DFT (PBEsol) predicts that a (010) surface slab of Ir2 Pt1 (about 12 Å thick, with copper in place of the outermost iridium) has a mean density of states in a window of roughly ±0.2 eV centred on EF of 1.300 states/eV per atom. DFT-LDA predicts that the (110) surface of Sc2PdAg in P4/mmm (9.4 Å film) (remark: doubtful: it includes the strain energy of another functional's geometry) has an E_surf of 1.34 J/m². DFT-LDA predicts that Mg2 Se1 Te1 in R3̄m has a hole conductivity effective mass (directional harmonic mean) of 0.290 m_e, a G_Hill of 41.38 GPa, an aggregate Young's modulus Y (VRH) of 101.1 GPa, an elastic tensor component C11 of 114.3 GPa and an elastic tensor component C12 of 32.35 GPa. DFT (PBEsol) predicts that a (110)-oriented As1 Fe1 Mn2 surface in F4̄3m (10.0 Å thick film) (remark: doubtful) has an E_surf of 1.88 J/m².